First-principles data

## Co-Mg compound Co$_2$Mg$_{11}$ [I$\bar{4}$3m]
PBE results
remark: doubtful
density of states within about 0.4 eV of the Fermi level: 0.543 states/eV per atom

## L12 AgPt3 [Pm-3m]
PBEsol results
density of states within about 0.4 eV of the Fermi level: 0.869 states/eV per atom

## TiTaWVC$_2$ [Pm]
r²SCAN results
density of states within about 0.4 eV of the Fermi level: 0.396 states/eV per atom

## V$_3$AlC$_2$ (vanadium aluminum carbide) [P6$_3$/mmc]
LDA results
density of states within about 0.4 eV of the Fermi level: 0.505 states/eV per atom

## Co-Pt-Al compound CoPtAl$_2$ [P2/m]
LDA results
density of states within about 0.4 eV of the Fermi level: 0.431 states/eV per atom

## Ni-Al compound NiAl$_5$ [R$\bar{3}$c]
LDA results
density of states within about 0.4 eV of the Fermi level: 0.447 states/eV per atom

## MgV2O4 [Cmcm]
PBE results
density of states within about 0.4 eV of the Fermi level: 0.609 states/eV per atom
spin polarisation near the Fermi level: 82.99 %
energy relative to the Imma structure: 15.15 meV/atom

## Sn$_4$ZrSe$_9$Te [P3m1]
PBE+D3(BJ) results
density of states within about 0.4 eV of the Fermi level: 0.166 states/eV per atom

## Ta$_5$NbV$_2$C$_8$ (tantalum niobium vanadium carbide) [P2/m], uniaxial [100] strain of +0.5%
r²SCAN results
density of states within about 0.4 eV of the Fermi level: 0.373 states/eV per atom
energy relative to the unstrained cell: 0.440 meV/atom
uniaxial stress, positive in tension: 2.706 GPa

## V$_4$AlC$_3$ MAX phase [P6$_3$/mmc], (0001)-plane biaxial strain: +4.5%
PBEsol results
density of states within about 0.4 eV of the Fermi level: 0.572 states/eV per atom

## RuFe2Pt [P4/mmm], +1% biaxial strain in the (001) plane
PBE results
density of states within about 0.4 eV of the Fermi level: 0.941 states/eV per atom
largest spin moment on one atom: 2.658 μB

## FeGa13 [C2/m]
PBE results
density of states within about 0.4 eV of the Fermi level: 0.417 states/eV per atom

## L12 Fe$_3$Al, spins antiparallel between neighbouring (111) planes
LDA results
density of states within about 0.4 eV of the Fermi level: 1.200 states/eV per atom
largest spin moment on one atom: 1.803 μB
observed: Fe3Al (phase not stated): ordered moment = 1.46 μB (for Fe, Fe_A site, simple-cubic sublattice, neutron diffraction)

## Ni$_4$AlAs$_3$ (nickel aluminum arsenide) [P$\bar{6}$m2]
PBEsol results
density of states within about 0.4 eV of the Fermi level: 0.519 states/eV per atom

## Ba$_2$Sr$_2$Sn$_3$Si$_5$ (barium strontium tin silicide) [Cm], (001)-plane biaxial strain: -2%
PBE results
density of states within about 0.4 eV of the Fermi level: 0.224 states/eV per atom
energy relative to the unstrained cell: 6.229 meV/atom
mean in-plane stress, positive in tension: -1.607 GPa

## Ag-Hg compound Ag$_5$Hg [P3m1]
LDA results
density of states within about 0.4 eV of the Fermi level: 0.274 states/eV per atom

## IrIn$_6$Sn$_2$O$_8$ (iridium indium tin oxide) [Fm$\bar{3}$m]
PBE results
density of states within about 0.4 eV of the Fermi level: 0.141 states/eV per atom

## Ti$_3$Ta$_3$C$_4$N$_2$ [P4mm]
PBE results
density of states within about 0.4 eV of the Fermi level: 0.358 states/eV per atom

## VMo3Se8 [Imm2]
GFN1-xTB (tight binding) results
remark: doubtful: it relaxed to a cell whose proportions differ from the given one's by over 8%
density of states within about 0.4 eV of the Fermi level: 0.538 states/eV per atom

## Cr$_2$WHfN$_4$ (chromium tungsten hafnium nitride) [P3m1], -3% biaxial strain in (0001), no Poisson relaxation
r²SCAN results
remark: doubtful
density of states within about 0.4 eV of the Fermi level: 0.471 states/eV per atom
energy relative to the unstrained cell: 44.51 meV/atom
mean in-plane stress, positive in tension: -26.16 GPa

## Ta2MoReS8 [Cm], +2.4% biaxial strain in the (100) plane, other dimensions held
PBE+D3(BJ) results
remark: doubtful
density of states within about 0.4 eV of the Fermi level: 0.239 states/eV per atom

## Co-Pd-Cu-Sn compound CoPd$_3$Cu$_2$Sn$_6$ [P$\bar{3}$m1], with the lattice vectors of CoAg$_3$Cu$_2$Sn$_6$
PBEsol results
density of states within about 0.4 eV of the Fermi level: 0.544 states/eV per atom

## K-Na-Pb compound K$_3$NaPb$_8$ [P3m1]
PBEsol results
density of states within about 0.4 eV of the Fermi level: 0.427 states/eV per atom

## RuO$_2$ (ruthenium oxide) [Pa$\bar{3}$]
PBE results
density of states within about 0.4 eV of the Fermi level: 0.491 states/eV per atom